When a freestanding [100]-oriented nanowire, 1.32 nm in diameter, of Ta (No. 229) (periodic cell of 25 atoms, current parallel to the wire, at 300 K) is calculated with RPBE on rescaled r2SCAN geometries (remark: not checked against measurements; functionals differ widely on its moments), the ballistic conductance Gb is 22.7 G₀, the ballistic conductance normalised to cross-sectional area is 1.26 ×10¹⁵ S/m², the ballistic G/A as a fraction of the bulk value is 0.724, the conductivity relative to bulk at the same constant relaxation time is 0.523 and the percentage of ballistic conductance carried by majority-spin electrons is 51 %.
When a freestanding [111]-oriented nanowire, 0.81 nm in diameter, of IrAl (No. 221) (periodic Al10Ir10 cell of 20 atoms, current parallel to the wire, at 300 K) is calculated with r²SCAN (remark: not checked against measurements; very sensitive to the Fermi level), the ballistic conductance Gb is 2.77 G₀, the ballistic conductance normalised to cross-sectional area is 0.414 ×10¹⁵ S/m², the ballistic G/A as a fraction of the bulk value is 1.35 and the conductivity relative to bulk at the same constant relaxation time is 0.432.